Calculated properties

According to MACE-MPA-0 (machine-learned potential), Ti₂AuAg (I4/mmm) has an elastic Debye temperature of 255.7 K.
According to HISS, Ca₂Ge₄Se₃S₃ (P2/m) (at the lattice parameters of Ca₂Sn₄Se₃S₃) has a mean electron mass of 0.25 m_e.
At the HSE06 level, PdHgCu₃ (C2/c) shows a theoretical band gap of 0.00 eV.
According to PBEsol, K₂GeBr₃Cl₂I (Cm) has a volume of 30.5 Å³/atom.